formula  case  functional  remark  initial-state In 1s binding-energy shift (relative to its element's mean in the defect-free film) [eV]  initial-state In 1s binding-energy shift (relative to the same atom without the defect) [eV]
amorphous-phase InGaZnO4  In atom (bonded to 5 O; 3.14 Å from the defect) at an O vacancy holding one H (charge -1; as H on metal; the missing O was bonded to 1 Ga and 3 Zn; nearest metals Zn at 1.8 Å, Zn at 1.9 Å, Zn at 2.0 Å, Ga at 3.0 Å and In at 3.3 Å)  r2SCAN  not checked against measurements; a learned potential made the glass; it may ionize in a larger cell; metals trap two of the electrons, and in HSE06 such forms are almost never as stable as charge +1; without the cell's charged background, about 0.2 eV higher per unit of positive charge; with the core hole its sign may differ  0.02  0.17